Computed values

Calculations on Pm-3m SrTiO3(110) covered by P-43m Cu3NbS4(110), lattice match 2 with r²SCAN+rVV10 yield an ideal work of separation of 0.912 J/m^2, a shortest distance across the interface of 1.91 angstrom and a dipole-induced potential shift at the interface of 2.14 eV.

Calculations on C2/m Ca3V2O8(11-2) grown on I-42d CuInS2(103), lattice match 2 with r²SCAN+rVV10 with HSE06 band edges yield a valence band offset (Ca3V2O8 relative to CuInS2) of -2.91 eV and a conduction band offset (Ca3V2O8 relative to CuInS2) of 0.903 eV.

With r²SCAN+rVV10, we obtain for P-4m2 CdZnTe2(100) [zincblende (110)] covered by Pm-3m LaAlO3(110), lattice match 3 an ideal work of separation of 0.508 J/m^2, a shortest distance across the interface of 1.92 angstrom and a dipole-induced potential shift at the interface of -0.565 eV.

With r²SCAN+rVV10, we obtain for Fm-3m BaF2(110) covered by Fm-3m Cu(111), lattice match 3 (remark: this method failed a lab check: work of separation) an ideal work of separation of 0.388 J/m^2.

Calculations on P6/mmm NdGa2(0001) covered by Pm-3n Nb3Ge(100), lattice match 2 with r²SCAN+rVV10 yield an ideal work of separation of 3.19 J/m^2, a shortest distance across the interface of 2.61 angstrom and a work function of Nb3Ge minus that of NdGa2 of -0.710 eV.

Calculations on P21/c LaTaO4(100) on Pnma YScO3(100) with r²SCAN+rVV10 with HSE06 band edges yield a valence band offset (LaTaO4 relative to YScO3) of -0.221 eV and a conduction band offset (LaTaO4 relative to YScO3) of -1.53 eV.

Calculations on chalcopyrite BeSnAs2 (I-42d) with r²SCAN+rVV10 yield an elastic shear modulus of 47 GPa and an elastic modulus of 115 GPa.

Calculations on the YAlO3(100)–Ir(111) interface with r²SCAN+rVV10 with HSE06 band edges yield an n-SBH of 3.80 eV.

Calculations on the ZrC(110)–Cu(111) interface with r²SCAN+rVV10 yield an interfacial separation of 1.72 angstrom.

With r²SCAN+rVV10 with HSE06 band edges, we obtain for a Pm-3m MgPd(100)/P4/nmm BiOBr(001) stack (remark: this method failed a lab check: a barrier's change between two metals on one substrate) an n-SBH of -0.480 eV and a p-SBH of 3.27 eV.

With r²SCAN+rVV10 with HSE06 band edges, we obtain for F-43m GaN(110) grown on C2/m BaBiO3(111) a valence band offset (GaN relative to BaBiO3) of -0.0953 eV and a conduction band offset (GaN relative to BaBiO3) of 2.32 eV.

With r²SCAN+rVV10 with HSE06 band edges, we obtain for a Fm-3m Ag(111)/Pbcn CaNb2O6(010) stack, lattice match 2 (remark: this method failed a lab check: a barrier's change between two metals on one substrate) an n-SBH of 1.09 eV and a p-SBH of 4.19 eV.

Calculations on I4_1/a CaWO4(001) covered by P4/mmm FePt(001) with r²SCAN+rVV10 yield a shortest distance across the interface of 2.01 angstrom and a dipole-induced potential shift at the interface of 0.545 eV.

Calculations on P6_3/mmc MoTe2(0001) covered by Pnma BaCl2(001) with r²SCAN+rVV10 yield an ideal work of separation of 0.284 J/m^2, a shortest distance across the interface of 3.54 angstrom and a dipole-induced potential shift at the interface of 0.116 eV.

Calculations on Fm-3m MgSe(100) on Fm-3m MgS(100) with r²SCAN+rVV10 with HSE06 band edges yield a valence band offset (MgSe relative to MgS) of 0.608 eV and a conduction band offset (MgSe relative to MgS) of -0.690 eV.

With r²SCAN+rVV10 with HSE06 band edges, we obtain for a Pnma Co2Si(100)/P6_3mc CdSe(11-20) stack (remark: this method failed a lab check: a barrier's change between two metals on one substrate) an n-SBH of -0.137 eV and a p-SBH of 1.59 eV.

With r²SCAN+rVV10, we obtain for P4/mmm CoPt(100) on Pnma GdGaO3(100) a shortest distance across the interface of 1.92 angstrom and a dipole-induced potential shift at the interface of 0.152 eV.

With a dielectric-dependent hybrid with spin–orbit coupling, we obtain for KxAg1−xNbO3 (x = 0.5)/KxAg1−xTaO3 (x = 0.5), strained to AgNbO3 (001) a valence band offset (K0.5Ag0.5NbO3 relative to K0.5Ag0.5TaO3) of 0.244 eV, a calculated bandgap of K0.5Ag0.5NbO3 of 2.68 eV and a calculated bandgap of K0.5Ag0.5TaO3 of 3.59 eV.

Calculations on the Sn-terminated Ti2SnC(0001)–Cr(110) interface with r²SCAN+rVV10 yield an ideal work of separation of 3.23 J/m^2, a work of adhesion (capped at twice the metal surface energy) of 3.23 J/m^2, a contact angle of 88.2 degrees and an interfacial separation of 2.38 angstrom.

With r²SCAN+rVV10, we obtain for the Ca-terminated CaTiO3(010)–Mo(110) interface (remark: this method failed a lab check: a work of adhesion's change between two substrates) an ideal work of separation of 1.38 J/m^2, a work of adhesion (capped at twice the metal surface energy) of 1.38 J/m^2 and a contact angle of 126 degrees.

With r²SCAN+rVV10 with HSE06 band edges, we obtain for Pm-3m KHgF3(100) grown on Fd-3m Si(111), lattice match 4 a valence band offset (KHgF3 relative to Si) of -1.68 eV and a conduction band offset (KHgF3 relative to Si) of -0.630 eV.

Calculations on Pca2_1 Bi2MoO6(100) grown on F-43m GaAs(110) with r²SCAN+rVV10 with HSE06 band edges yield a valence band offset (Bi2MoO6 relative to GaAs) of -3.00 eV and a conduction band offset (Bi2MoO6 relative to GaAs) of -1.26 eV.

Calculations on Zn0.4375Mg0.5625S0.3125Se0.6875/Ge, strained to Ge (110) with HSE06 with spin–orbit coupling (remark: this method failed a lab check: barrier for electrons) yield a conduction band offset (Ge relative to Zn0.4375Mg0.5625S0.3125Se0.6875) of -0.273 eV.

Calculations on a Pm-3m ScAl3(110)/C2/m AlWO4(20-1) stack with r²SCAN+rVV10 with HSE06 band edges (remark: this method failed a lab check: a barrier's change between two metals on one substrate) yield an n-SBH of 0.309 eV and a p-SBH of 2.02 eV.

Calculations on a Fm-3m Au(111)/P-3m1 CaCd2P2(10-11) stack, lattice match 3 with r²SCAN+rVV10 with HSE06 band edges (remark: this method failed a lab check: a barrier's change between two metals on one substrate) yield an n-SBH of 0.946 eV and a p-SBH of 0.672 eV.

With r²SCAN+rVV10, we obtain for the N-terminated ε-TaN-type TaN(11−21)–Ag(111) interface an ideal work of separation of 1.69 J/m^2, a work of adhesion (capped at twice the metal surface energy) of 1.69 J/m^2, a contact angle of 68.7 degrees and an interfacial separation of 1.95 angstrom.

With HSE06 with spin–orbit coupling, we obtain for GaAs/ZnSe on Ge(110) a valence band offset (GaAs relative to ZnSe) of 0.956 eV, a calculated bandgap of GaAs of 1.31 eV and a calculated bandgap of ZnSe of 2.32 eV. As measured, the interface of GaAs with ZnSe has a valence band offset of 0.96 eV (in size, (110) face, ZnSe grown on GaAs (110) at 300 C, XPS).

With r²SCAN+rVV10, we obtain for P4_2/nmc ZrO2(101) covered by P-4m2 HgCdTe2(100) [zincblende (110)], lattice match 3 an ideal work of separation of 0.515 J/m^2, a shortest distance across the interface of 2.26 angstrom and a dipole-induced potential shift at the interface of 0.0928 eV.

With r²SCAN+rVV10, we obtain for R-3m PdCoO2(01-15) covered by Pa-3 PdAs2(111), lattice match 3 an ideal work of separation of 2.56 J/m^2, a shortest distance across the interface of 1.89 angstrom and a work function of PdAs2 minus that of PdCoO2 of 0.596 eV.

Calculations on Fddd RuAl2(001) on P3221 SiO2(10-10), fit 4 with r²SCAN+rVV10 yield a shortest distance across the interface of 1.90 angstrom.

With r²SCAN+rVV10, we obtain for Pnnm Zr2Se(110) on F-43m AlAs(110) a shortest distance across the interface of 2.60 angstrom and a dipole-induced potential shift at the interface of -0.968 eV.

With r²SCAN+rVV10 with HSE06 band edges, we obtain for a P6_3/mmc Ti2AlN(0001)/P-3m1 CaMg2As2(0001) stack (remark: this method failed a lab check: a barrier's change between two metals on one substrate) an n-SBH of 0.298 eV and a p-SBH of 1.54 eV.